Calculated properties

Q: What does r2SCAN on r2SCAN+rVV10 geometries give for a C atom (bonded to 2 H, N and C; C-N 1.48 Å, C-C 1.52 Å) of intact adsorbed Hf(NEtMe)4 on fluorinated monoclinic HfO2(-111), with 18.3 F per nm² (coverage 0.76 per nm²) (remark: the surface is metastable, as it has a lower form; a bond of the surface opens)?
A: The ground-state QTAIM charge of C is 0.33 e, the atoms-in-molecules (AIM) charge on C with the core vacancy present and its charge counted is -0.78 e and the extra electrons in the adsorbate's Bader volumes with the core hole relative to the ground state (overestimate of charge transfer) is 0.12.

Task: estimate the r2SCAN on r2SCAN+rVV10 geometries result for a C atom (bonded to 3 H and Hf, and to Si of the surface) of intact adsorbed HfCp2Me2 on dehydrated a-SiO₂ surface carrying free OH groups (1.4 per nm²) alongside strained, exposed Si atoms (at a coverage of 0.69/nm²) (remark: one small patch, and a learned potential made the glass; the surface is metastable, as it has a lower form; partly dissociated, with a bond stretched by over 18%; at best metastable, as a reacted form is lower).
Answer: ground-state QTAIM charge of C -0.73 e, atoms-in-molecules (AIM) charge on C with the core vacancy present and its charge counted -1.40 e and extra electrons in the adsorbate's Bader volumes with the core hole relative to the ground state (overestimate of charge transfer) 0.16